Task: estimate the rev-vdW-DF2//r2SCAN+rVV10 result for the reaction Ru(tmm)(CO)3 → Ru(tmm)(CO)2* + CO (Ru(tmm)(CO)3 = tricarbonyl(trimethylenemethane)ruthenium) at a full inhibitor layer of (dimethylamino)trimethylsilane (bound by SiMe3(NMe2) + H* → SiC3H9* + C2H7N; 2.5 per nm²), less one molecule per cell, on amorphous HfO₂ with 6.7 OH per 100 Å² of surface (1.19 nm² cell) (remark: not checked against measurements; an unconfirmed saddle; one patch of a glass that a learned potential made; the top may be a constrained point on the way into the layer).
Answer: E_TS relative to the separated reactants 1.35 eV, activation energy from the adsorbed state 2.02 eV and ΔE‡ shift of the TS level by the inhibitor (inhibited − uninhibited, best site on each) 0.46 eV

Q: What does r2SCAN+rVV10 give for the reaction Mo(CO)6 → Mo(CO)5* + CO at a full inhibitor layer of pivalic acid (bound by tBuCOOH + NH2* → C5H9O2* + NH3; 3.4 per nm²) on amorphous Si3N4 with 4.3 NH2 and 4.3 NH per nm² (1.16 nm² cell) (remark: not checked against measurements; from a constrained structure, not a true saddle; its edge-sharing tetrahedra may be unusually reactive; one patch of a glass that a learned potential made; the slab has a lower form)?
A: The E_TS relative to the separated reactants is 5.50 eV, the activation energy from the adsorbed state is 5.87 eV and the ΔE‡ shift of the TS level by the inhibitor (inhibited − uninhibited, best site on each) is 4.96 eV.

Q: What does HSE06-D3(BJ)//r2SCAN+rVV10 give for the reaction [C6H5N]H* + AlMe3 → [C6H5N]AlMe2* + CH4 (AlMe3 = trimethylaluminium) at a full inhibitor layer of aniline (bound by aniline + OH* → C6H6N* + H2O; 4.5 per nm²) on amorphous Al2O3 with 7.2 OH per nm² (1.11 nm² cell) (remark: not checked against measurements; one patch of a glass that a learned potential made; the slab has a lower form)?
A: The E_TS relative to the separated reactants is 1.59 eV, the activation energy from the adsorbed state is 2.10 eV, the energy change of reaction from isolated reactants to adsorbed products is 0.51 eV and the overall reaction energy, separated reactants to separated products is 0.04 eV.

Q: What does r2SCAN+rVV10 give for the reaction [C2H3O2]* + Ru(PhEt)(Et-chd) → [C2H3O2]Ru(PhEt)* + Et-chd (Ru(PhEt)(Et-chd) = (1-ethyl-1,4-cyclohexadiene)(ethylbenzene)ruthenium) at a full inhibitor layer of acetic acid (bound by AcOH + OH* → C2H3O2* + H2O; 3.4 per nm²), less one molecule per cell, on amorphous SiO2 with 4.1 OH per nm² (1.45 nm² cell) (remark: not checked against measurements; from a constrained structure, not a true saddle; one patch of a glass that a learned potential made; the products lie above the transition state; the slab has a lower form)?
A: The E_TS relative to the separated reactants is 1.62 eV.

Task: estimate the optB88-vdW//r2SCAN+rVV10 result for the reaction Hf(MeCp)2Me2 → C14H19Hf* + H* (by C-H scission; Hf(MeCp)2Me2 = dimethylbis(methylcyclopentadienyl)hafnium) at a full inhibitor layer of aniline (bound by aniline → C6H6N* + ½ H2; 2.0 per nm²), less one molecule per cell, on bare W(110) slab (1.48 nm² cell) (remark: not checked against measurements; an unconfirmed saddle).
Answer: E_TS relative to the separated reactants -0.43 eV, activation energy from the adsorbed state 0.27 eV and ΔE‡ shift of the TS level by the inhibitor (inhibited − uninhibited, best site on each) 1.23 eV

Task: estimate the rev-vdW-DF2//r2SCAN+rVV10 result for the reaction HfCl4 → HfCl3* + Cl* at a full inhibitor layer of bis(dimethylamino)dimethylsilane (bound by SiMe2(NMe2)2 → SiC6H17N2* + ½ H2; 1.9 per nm²), less one molecule per cell, on bare Ru(0001) slab (1.57 nm² cell) (remark: not checked against measurements).
Answer: E_TS relative to the separated reactants -2.40 eV, activation energy from the adsorbed state 0.23 eV, ΔE‡ shift of the TS level by the inhibitor (inhibited − uninhibited, best site on each) -0.08 eV and energy change of reaction from isolated reactants to adsorbed products -2.46 eV

Task: estimate the rev-vdW-DF2//r2SCAN+rVV10 result for the reaction HfCp(NMe2)3 → Hf(C5H5)(NMe2)2* + NMe2* (HfCp(NMe2)3 = (cyclopentadienyl)tris(dimethylamido)hafnium) at a full inhibitor layer of pyridine (bound by pyridine → C5H4N* + ½ H2; 4.7 per nm²), less one molecule per cell, on bare Cu(111) (1.48 nm² cell) (remark: not checked against measurements; from a constrained structure, not a true saddle).
Answer: E_TS relative to the separated reactants 2.34 eV, activation energy from the adsorbed state 3.06 eV and ΔE‡ shift of the TS level by the inhibitor (inhibited − uninhibited, best site on each) 2.53 eV

Q: What does r2SCAN on r2SCAN+rVV10 geometries give for the reaction Si-CH3 + HF → Si-F + CH4 of one molecule with one Si-CH3 bond in hydrogenated amorphous silicon carbonitride (a-SiCN:H, 39 at.% H, Si₃₆N₂₂C₂₈H₅₄ cell) (mean over 3 typical bonds) (remark: barely checked against measurements; the glass is a bond-switching model; probably about 0.2 eV too low, to judge by coupled cluster on molecules)?
A: The reaction barrier measured from the free molecule and the empty glass is 1.56 eV and the activation energy E_a from the lowest-energy pre-reaction state at the bond is 1.69 eV.